Calculated properties

| compound | symmetry | method | result |
|---|---|---|---|
| Ba2Hg3Sn | Cm | r2SCAN meta-GGA | average QTAIM charge of Ba 1.28 e; average QTAIM charge of Hg -0.64 e; average QTAIM charge of Sn -0.65 e |
| Sr7CaCo2Fe6O24 | Amm2 | r²SCAN+U | average QTAIM charge of Sr 1.63 e; average QTAIM charge of Ca 1.65 e; average QTAIM charge of Co 1.78 e; average QTAIM charge of Fe 1.97 e; average QTAIM charge of O -1.18 e |
| Mg2Pd8Sb | Immm | r2SCAN meta-GGA | average QTAIM charge of Mg 1.60 e; average QTAIM charge of Pd -0.49 e; average QTAIM charge of Sb 0.74 e |
| Ca2YIn3 | P4/mmm | r2SCAN meta-GGA | average QTAIM charge of Ca 1.31 e; average QTAIM charge of Y 1.42 e; average QTAIM charge of In -1.35 e |
| NiRhIr4 | P4/mmm | r2SCAN meta-GGA | average QTAIM charge of Ni 0.28 e; average QTAIM charge of Rh 0.08 e; average QTAIM charge of Ir -0.09 e |
| CaY4Cu5 | P4/mmm | r2SCAN meta-GGA | average QTAIM charge of Ca 1.29 e; average QTAIM charge of Y 1.51 e; average QTAIM charge of Cu -1.46 e |
| K2GeO2S | C2/m | r2SCAN meta-GGA | average QTAIM charge of K 0.85 e; average QTAIM charge of Ge 2.07 e; average QTAIM charge of O -1.33 e; average QTAIM charge of S -1.11 e |
| Cs2B12Br12 | R-3 | r²SCAN+rVV10 | average QTAIM charge of Cs 0.87 e; average QTAIM charge of B 0.46 e; average QTAIM charge of Br -0.60 e |
| C16H18ClN3O | P-1 | r²SCAN+rVV10 | average QTAIM charge of C 0.20 e; average QTAIM charge of H 0.08 e; average QTAIM charge of O -1.25 e; average QTAIM charge of N -1.01 e; average QTAIM charge of Cl -0.29 e |
| Sc5RhAg4 | P4/mmm | r2SCAN meta-GGA | average QTAIM charge of Sc 1.55 e; average QTAIM charge of Rh -1.83 e; average QTAIM charge of Ag -1.49 e |
| Ba6AsS2I3 | C2/m | r²SCAN+rVV10 | average QTAIM charge of Ba 1.29 e; average QTAIM charge of As -1.95 e; average QTAIM charge of S -1.56 e; average QTAIM charge of I -0.90 e |
| KAc2US6 | R3 | r²SCAN+rVV10 | average QTAIM charge of K 0.81 e; average QTAIM charge of Ac 2.12 e; average QTAIM charge of U 2.21 e; average QTAIM charge of S -1.21 e |
| PaOCl2 | Pbam | r2SCAN meta-GGA | average QTAIM charge of Pa 2.63 e; average QTAIM charge of O -1.27 e; average QTAIM charge of Cl -0.68 e |
| Th2NpN5 | C2/c | r2SCAN meta-GGA | average QTAIM charge of Th 2.48 e; average QTAIM charge of Np 2.44 e; average QTAIM charge of N -1.48 e |
| Cu2Zn | Cmmm | r2SCAN meta-GGA | average QTAIM charge of Cu -0.10 e; average QTAIM charge of Zn 0.19 e |
| GeV4Se4S4 | F-43m | r2SCAN meta-GGA | average QTAIM charge of Ge 1.14 e; average QTAIM charge of V 1.43 e; average QTAIM charge of Se -0.80 e; average QTAIM charge of S -0.91 e |
| MgAl4VO8 | R3m | r²SCAN+U | average QTAIM charge of Mg 1.74 e; average QTAIM charge of Al 2.58 e; average QTAIM charge of V 1.47 e; average QTAIM charge of O -1.69 e |
| Cs3Pb2NpS6 | C2/m | r²SCAN+rVV10 | average QTAIM charge of Cs 0.79 e; average QTAIM charge of Pb 1.07 e; average QTAIM charge of Np 2.05 e; average QTAIM charge of S -1.09 e |
| Ba2CaTe3 | Fddd | r²SCAN+rVV10 | average QTAIM charge of Ba 1.40 e; average QTAIM charge of Ca 1.50 e; average QTAIM charge of Te -1.43 e |
| Na5PaTe5 | C2/m | r²SCAN+rVV10 | average QTAIM charge of Na 0.85 e; average QTAIM charge of Pa 1.97 e; average QTAIM charge of Te -1.24 e |
| CaCdSnO4 | Imma | r2SCAN meta-GGA | average QTAIM charge of Ca 1.60 e; average QTAIM charge of Cd 1.27 e; average QTAIM charge of Sn 2.51 e; average QTAIM charge of O -1.34 e |
| Ba2CeTcO6 | Fm-3m | r2SCAN meta-GGA | average QTAIM charge of Ba 1.59 e; average QTAIM charge of Ce 2.27 e; average QTAIM charge of Tc 2.13 e; average QTAIM charge of O -1.26 e |
| Na2HgSiS4 | I-4 | r²SCAN+rVV10 | average QTAIM charge of Na 0.86 e; average QTAIM charge of Hg 0.58 e; average QTAIM charge of Si 2.71 e; average QTAIM charge of S -1.25 e |
| Ag9Au4Zn11 | Cmmm | r2SCAN meta-GGA | average QTAIM charge of Ag -0.18 e; average QTAIM charge of Au -0.65 e; average QTAIM charge of Zn 0.38 e |